Calculated properties

thermal ALD of Ru on Ru(0001) using RuOF4 and N2H4, doses: 10 Pa for 2 s then 100 Pa for 10 s, with 5 s purges | a mean-field microkinetic model on RPBE//rev-vdW-DF2 (worse than guessing on published processes) (remark: this model missed its lab check; etching; that may be false, as this functional puts deposition too far uphill; etching may be this functional's error) | net Ru growth per cycle (400 °C): -1.6 atoms/nm²
thermal ALD of RuSi on Ru/Si-terminated CsCl-type RuSi(110) from Ru(dmbd)(CO)3, then Si2H6, doses: 10 Pa for 2 s then 100 Pa for 10 s, with 5 s purges, dmbd: 2,3-dimethylbutadiene | a mean-field microkinetic model on RPBE//rev-vdW-DF2 (worse than guessing on published processes) (remark: this model missed its lab check; growth from the precursor alone may be false; the model has no sink for the precursor's carbon, so any that stays limits growth; no growth of RuSi; that may be false, as this functional puts deposition too far uphill) | net Ru growth per cycle (100 °C): 0.00 atoms/nm² | net Si growth per cycle (100 °C): 0.00 atoms/nm² | net Ru growth per cycle (200 °C): 0.00 atoms/nm² | net Si growth per cycle (200 °C): 0.00 atoms/nm² | net Ru growth per cycle (300 °C): 0.00 atoms/nm² | net Si growth per cycle (300 °C): 0.00 atoms/nm²